Computed values

Task: estimate the r2SCAN+rVV10 shifted to the HSE06 gap result for ordered SrSe0.5S0.5 [R-3m].
Answer: long-wavelength refractive index 2.12, high-frequency relative permittivity 4.51, n(589 nm) 2.21, double refraction at long wavelengths 0.002, Δn(589 nm) 0.001 and Abbe no. 17

Task: estimate the r2SCAN meta-GGA result for LiHgGaF6 [P-31c].
Answer: volume per atom 12.3 A^3/atom

Task: estimate the r2SCAN meta-GGA result for Nb12Zn3Sn [Pmmm].
Answer: Im ε_inter at ħω = 3 eV 20 and Im ε_inter at ħω = 5 eV 10

Q: What does r2SCAN meta-GGA give for Sc2Ru3Cu [R-3m]?
A: The worst-axis ρ_0λ is 16.5 ×10⁻¹⁶ Ω m² and the transport spin polarisation is -13 %.

Task: estimate the r2SCAN meta-GGA result for SrRuRh2Ga4 [R-3m].
Answer: elastic shear modulus 54.9 GPa, Young modulus 140 GPa, Poisson ratio (ν) 0.27, crystallographic density D_x 7.88 g/cc, K 96.4 GPa and A^U 0.91

Task: estimate the r2SCAN+U result for CaMn2O4 [Cmcm].
Answer: conduction-band effective mass 0.78 m₀

Task: estimate the r2SCAN+rVV10 result for V3MoS8 [Cm].
Answer: logarithmic volume derivative of the magnetic moment 0.90 and K 37.5 GPa

Q: What does r2SCAN+rVV10 give for MnSn2Te3 [Pnma]?
A: The volume per atom is 32.0 A^3/atom.

Task: estimate the r2SCAN+rVV10 result for RbZnInAs2 [C2/m].
Answer: energy spacing of the two uppermost valence bands 0.14 eV

Q: What does HSE06 hybrid DFT give for Y2Bi2O7 [Fd-3m]?
A: The largest sphere-integrated O moment magnitude is 0.23 μ_B and the largest sphere-integrated Bi moment magnitude is 0.12 μ_B.

Q: What does GW (G0W0 from HSE06) give for YWB4 [Pbam]?
A: The calculated smallest direct band-gap energy E_g,dir is 0.59 eV, the QP renormalization factor Z_VBM is 0.78, the CBM quasiparticle weight Z is 0.79, the calculated fundamental gap including spin–orbit effects is 0.46 eV and the calculated smallest direct gap including spin–orbit coupling (SOC) is 0.60 eV.

Task: estimate the r2SCAN+rVV10 result for Cs2KPuBr6 [Fm-3m].
Answer: volume per atom 40.9 A^3/atom

Task: estimate the r2SCAN+rVV10 result for Ca4AsBr5 [C2/m].
Answer: hole effective mass along b 0.34 m₀, hole band mass in a direction inclined at 4° to [001] 5.5 m₀ and hole effective mass at 4° from the a* axis 24 m₀

Task: estimate the HSE06 hybrid DFT result for FeP4O11 [P21/c].
Answer: largest sphere-integrated Fe moment magnitude 3.50 μ_B

Task: estimate the r2SCAN+rVV10 shifted to the HSE06 gap result for C4H8BF4LiO [P21/c].
Answer: long-wavelength refractive index 1.45, high-frequency relative permittivity 2.10, n(589 nm) 1.46, double refraction at long wavelengths 0.019, Δn(589 nm) 0.020 and Abbe no. 91

Task: estimate the r2SCAN meta-GGA result for CuNpF6 [I4/m].
Answer: volume per atom 17.4 A^3/atom